When a 3-atom Ru cluster on TiN(111), with a full layer of NH in the places of the next N (lowest flat-lying form) is calculated with r2SCAN+rVV10 (remark: an idealized termination; the flat form isn't level), the Q$_{Bader}$ of the cluster is 0.78 e, the Hirshfeld net spin population N↑ − N↓ of the cluster is 2.7 μ_B and the cluster–substrate binding energy excluding the relaxation of the detached cluster (positive = bound) is 3.72 eV.